Computed values

We ran DFT (r2SCAN) on the (110) surface of Hf4CN (I41md) (5.3 Å film) and found that its mean nearest-neighbour distance is 2.192 angstrom, its slab thickness d between the centres of the outermost atoms is 4.140 angstrom and its minimum nearest-neighbour distance is 2.106 angstrom. When the CdAlSbSe(11-20) surface (R3m) (19.5 Å thick film) is calculated with r2SCAN+D4, the ionization potential (IP) is 5.31 eV. We ran DFT-PBEsol on Sc at the Ti position in TiMo3 (Fm-3m) (1-in-8 replacement) and found that its average DOS within approximately ±0.4 eV of the Fermi level is 0.817 states/eV per atom. We ran DFT-PBEsol on the Co2PdNi4(11-20) surface (R3m) (6.3 Å thick film) and found that its average DOS within approximately ±0.2 eV of the Fermi level is 1.371 states/eV per atom, its spin polarization near EF is -74.43 % and its largest local magnetic moment (spin contribution) is 1.945 μ_B. We ran DFT-PBEsol on the Pt2Ag3(101) surface (I4/mmm) (5.5 Å thick film) and found that its vacuum work function is 4.87 eV. We ran DFT (LDA) on the (110) surface of InSn3Se4 (P4/mmm) (14.8 Å film) (remark: doubtful: the k-mesh, or the interpolation on it, may be too coarse) and found that its average DOS within approximately ±0.2 eV of the Fermi level is 0.255 states/eV per atom. When CuAsO4 (I41md) is calculated with r2SCAN+D3(BJ) (remark: doubtful: it includes the strain energy of another functional's geometry), the formation enthalpy is -0.98 eV per atom. We ran SevenNet-0 (machine-learned potential) on Co3Ga2Al2 (R-3m) and found that its lowest zone-center optical phonon frequency (negative if imaginary) is 97.91 cm-1. When neutral Sn on the Ge site (site 2 of 2) in ordered Sn0.5Ge0.2Si0.3 (Imm2) (relative to the pure elements, supercell of 30 atoms) is calculated with DFT (r2SCAN), the E_form is 0.02 eV. We ran hybrid DFT (HSE06) on Cs2MnF2Cl4 (I4/mmm) and found that its lattice parameter along the a axis is 7.112 angstrom, its lattice constant c is 10.38 angstrom, its density is 3.165 g/cm^3, its mean nearest-neighbour distance is 2.420 angstrom and its minimum nearest-neighbour distance is 1.793 angstrom. We ran HSEsol on the RhCo3Ni2Al6(001) surface (C2/m) (12.2 Å thick film) (remark: doubtful: it includes the strain energy of another functional's geometry) and found that its E_surf is 2.24 J/m^2. We ran r2SCAN+rVV10 on an atomically thin sheet of ruthenium diselenide (RuSe2) (C2/m) (3 layers thick) and found that its CBM depth below vacuum is 4.46 eV. When HgZn3S4 (Amm2) is calculated with WC, the V/N is 20.5 Å³ per atom. When Si at the Al position in SrGa3Al4 (P4/mmm) (1-in-16 replacement) is calculated with DFT (r2SCAN), the lattice parameter along the a axis is 4.534 angstrom, the lattice constant c is 7.849 angstrom, the mean dopant–neighbour distance over the 5 closest atoms is 2.604 angstrom and the volume change per atom is 0.108 %. When P substituting for As in Ni7GaAs2 (I4/mmm) (1 in 10) is calculated with DFT (r2SCAN), the average DOS within approximately ±0.4 eV of the Fermi level is 0.550 states/eV per atom. We ran BEEF-vdW on the Ta2Nb2CrN5(110) surface (I4mm) (4.3 Å thick film) (remark: not the ground state; doubtful: it includes the strain energy of another functional's geometry) and found that its E_surf is 1.15 J/m^2.